First-principles data

GFN1-xTB (tight binding) predicts that NiCu₇ intermetallic (I4/mmm, no. 139) has a volume per atom of 13.6 Å³/atom.
r2SCAN predicts that MnFeNi₄Ga₂ intermetallic (P4/mmm, no. 123) (ε_[001] = +1%, uniaxial) has a volume per atom of 11.8 Å³/atom.
SCAN+rVV10 predicts that SnSTe (P21/m) has a volume per atom of 28.6 Å³/atom.
TM predicts that LuBiAl₂O₆ (lutetium bismuth aluminum oxide) (P4/mmm, no. 123) has a volume per atom of 10.2 Å³/atom.